| Compound | Symmetry | Functional | Least direct gap in r2SCAN, from whose bands the model starts [eV] |
|---|---|---|---|
| As2 K4 Zn1 | #166 | DFT-r2SCAN | 1.24 |
| O4 Pd3 Tl1 | #225 | DFT-r2SCAN | 1.66 |
| Tl2IBr | Fm-3m | DFT-r2SCAN | 2.10 |
| As1 Ca3 P1 | #148 | DFT-r2SCAN | 1.86 |
| HgInAlTe4 | I-4 | DFT-r2SCAN | 1.21 |